DFT results

formula; space group; system; theory; remark; result
NbZr3C4; R-3m; Ga interstitial; DFT (r2SCAN); with one C atom pushed out of its site; relaxation volume of one Ga interstitial 21.7 Å3
ordered InAs0.5P0.5; P-4m2; Ga interstitial; r²SCAN+rVV10; -; "relaxation volume of one Ga interstitial 27.5 Å3; Ga-induced change in net cell magnetic moment (one atom added) 0.00 Bohr magnetons"